Simulation summary

DFT-PBEsol predicts that a neutral zinc vacancy in strontium zinc nitride Sr₃ZnN (Pm3̄m) (35-atom simulation cell) has a DOS near EF (about ±0.4 eV) of 0.740 states/eV per atom.